Calculations on a sheet of SnPtSe2S2 with rev-vdW-DF2 yield an enthalpy of mixing from the two-dimensional end members SnPtS4 and SnPtSe4 of the same structure type of 16.70 meV/atom.
With MACE-MPA-0 (machine-learned potential), we obtain for a sheet of SnPtSeS3 an enthalpy of mixing from the two-dimensional end members SnPtS4 and SnPtSe4 of the same structure type of 9.927 meV/atom.
With DFT-PBEsol, we obtain for a two-dimensional structure of PtSSe3Sn (remark: doubtful: it includes the strain energy of another functional's geometry) an enthalpy of mixing from the two-dimensional end members SnPtS4 and SnPtSe4 of the same structure type of 10.43 meV/atom.